Calculated properties

crystal; space group; system; theory; remark; result
orthorhombic Cu3Al intermetallic; Pmmn; suspended (100)-oriented film, 0.21 nm in thickness,, with the a axis shorter than b, 1 atomic layer, 300 K, current along [010]; r2SCAN; not checked against measurements; "ballistic conductance per width 3.78 G₀/nm; ballistic conductance per cross-sectional area 1.40 ×10¹⁵ S/m²; ratio to the bulk's ballistic conductance per area 1.48; ratio to the bulk's conductivity (at the same constant relaxation time) 1.44"
Si; Fd-3m; under a constant hydrostatic pressure of 8 GPa, in tension along [100], other stresses relaxed, stress and strain counted from the hydrostatic state; r2SCAN; -; "transverse strain (along [010], at 15% tensile strain) -3.8 %; transverse strain (along [010], at 17.5% tensile strain) -4.3 %; transverse strain (along [010], at 20% tensile strain) -4.7 %"
decomposition of surface-bound SiFCH3 to CH3* and SiF* on Ru/Si-terminated CsCl-type RuSi (110); -; -; harmonic transition-state theory on r²SCAN+rVV10//rev-vdW-DF2; the same calculation in rev-vdW-DF2 missed its lab check on barriers; "log10 of the forward rate constant in s⁻¹ (200 °C) 0.0; log10 of the forward rate constant in s⁻¹ (300 °C) 2.2; log10 of the forward rate constant in s⁻¹ (400 °C) 3.7; log10 of the backward rate constant in s⁻¹ (300 °C, per site at unit coverages) 8.6"
methylated a-SiO2 (SiOCH model) with 2.8 Si-CH3 and 1.4 OH per nm²; -; ethanol adsorbed, 1.45 nm² cell, gas at 10 Pa; transition-state theory on r²SCAN+rVV10; "not checked against measurements; one patch of a glass that a learned potential made; the slab may have a lower form"; log10 of the equilibrium fractional coverage by the intact molecule, ignoring reactions (250 °C) -5.6
gaseous CrO2Br2; -; name: dibromodioxochromium; CCSD(T)//ωB97X-D3(BJ); "not checked against measurements; a large triples correction"; vertical electron affinity 3.15 eV
silicon oxycarbide (amorphous, 9 at% C, 0 at% H, model formula Si42C10O64); -; one Cl2 molecule, at one cell's lowest site, centred 3.19 Å from the nearest atom of the undisturbed glass, closest contact Cl to O 3.22 Å, at rest; r²SCAN+rVV10; "the glass is a bond-switching model; for the intact gas, which may also react with the glass"; "Bader charge of the molecule 0.01 e; bond length in the molecule 1.984 Å; largest displacement of an atom of the glass 0.02 Å; strain energy of the glass 0.00 eV"
wurtzite BeO; -; substitutional Ga on the Be site, charge +1, no free-carrier scattering, 1e20 defects/cm³, averaged over directions; r²SCAN + T-matrix and Boltzmann transport; "this method missed its lab check on dopants that give free carriers; the defect's scattering is probably a little low"; lattice thermal conductivity at 300 K (with only the defect's force-constant change) 250 W/(m K)
zinc blende GaP; F-43m; substitutional N on the P site, neutral; PBEsol (partly with r²SCAN force constants) + T-matrix and Boltzmann transport; the same calculation in r2SCAN missed its lab check; "threshold defect concentration (lowering the lattice thermal conductivity at 300 K by 10%) 2.4e+19 cm⁻³; threshold defect concentration (lowering the lattice thermal conductivity at 300 K by 50%) 3.9e+20 cm⁻³"
an O vacancy near the interface of amorphous Al2O3 on amorphous InGaZn4O7; -; 0.2 Å into the amorphous InGaZn4O7 from interface 2, total charge +2, reaction: H in the O vacancy + H on a nearby anion → the vacancy + H2; HISS + transition-state theory with a kT/h prefactor; "one path at one site in one model; not checked against measurements"; "log10 of the zero-point-corrected forward rate per second (at 125 °C) 2.8; log10 of the zero-point-corrected forward rate per second (at 400 °C) 7.2; log10 of the zero-point-corrected reverse rate per second (at 125 °C) 1.0; log10 of the zero-point-corrected reverse rate per second (at 400 °C) 6.1"
clean (110) facet of W; -; "reaction OctPO3H2 → C8H18O3P* + H* (by O-H scission; OctPO3H2 = octylphosphonic acid), 1.48 nm² cell, gas at 10 Pa"; transition-state theory on rev-vdW-DF2//r²SCAN+rVV10; "this method missed its lab check on sticking probabilities; crowded by its periodic images"; "log10 of the net rate per site in s⁻¹, ignoring competing reactions (150 °C) 4.3; log10 of the net rate per site in s⁻¹, ignoring competing reactions (250 °C) 4.2; log10 of the net rate per site in s⁻¹, ignoring competing reactions (350 °C) 4.2; log10 of the net rate per site in s⁻¹, ignoring competing reactions (450 °C) 4.1"
product complex of the gas-phase protolysis Ni(CH2CHCH2)Cp + HI → NiCpI + CH3CHCH2; -; singlet; ωB97X-D3(BJ); -; "Ni-C distance (bond that the reaction breaks) 2.03 Å; Ni-C Mayer bond order (bond that the reaction breaks) 1.21; H-I distance (bond that the reaction breaks) 4.79 Å; H-I Mayer bond order (bond that the reaction breaks) 0.00; Ni-I distance (bond that the reaction forms) 2.48 Å; Ni-I Mayer bond order (bond that the reaction forms) 0.92"
CH3CHCH2 adsorbed on Si-terminated NbSi2(10-12); -; -; detailed balance with unit sticking on rev-vdW-DF2; this method missed its lab check on binding energies; "log10 of the desorption rate constant in s⁻¹ (200 °C) 6.9; log10 of the desorption rate constant in s⁻¹ (300 °C) 8.8; log10 of the desorption rate constant in s⁻¹ (400 °C) 10.1"
Mn atom dissolved interstitially in amorphous SiO2; -; charge +3, Fermi level at mid-gap, mean over cells' lowest sites; DD-PBE0 on r²SCAN geometries; "not checked against measurements; a learned potential made the glass"; solution energy (against a free Mn atom) 2.86 eV
NiSi(111), Ni/Si-terminated: cyclo[CCHCHCHCH]* → cyclo[CCCHCHCH]* + H*; -; -; rev-vdW-DF2; not checked against measurements; reaction energy (each species adsorbed separately) -0.51 eV
Mo(100) surface carrying 20.2 adsorbed chlorine atoms per nm², with no termination before adsorption; -; reaction HCl(g) → Cl(surface) + 1/2 H2(g), 0.79 nm² cell; RPBE//r²SCAN+rVV10; "r2SCAN+rVV10 missed its lab check; a rebuilt layer, which a real surface needn't reach; its electronic state is in doubt; r2SCAN+rVV10's magnetism here may be an artefact"; mean reaction energy (from zero up to this coverage) -0.51 eV
the aqueous cleavage of the Si-O bond of SiF3-OAs(OH)2 (a cluster model of arsenic-doped oxide) by H3PO4; -; 3 further explicit waters, etchant at 1 mol/L, associative path; ωB97M-V/C-PCM//B3LYP-D4; this method missed its lab check; "Gibbs energy of the reactant complex relative to the separated reactants (25 °C) 16.1 kJ/mol; Gibbs energy of the first transition state relative to the separated reactants (Si-O forms, 25 °C) 24.6 kJ/mol; Gibbs energy of the first intermediate relative to the separated reactants (adduct, 25 °C) 16.7 kJ/mol; Gibbs energy of the second transition state relative to the separated reactants (Si-O forms, 25 °C) 37.0 kJ/mol; Gibbs energy of the second intermediate relative to the separated reactants (adduct, 25 °C) 27.3 kJ/mol; Gibbs energy of the third intermediate relative to the separated reactants (adduct, 25 °C) 29.7 kJ/mol"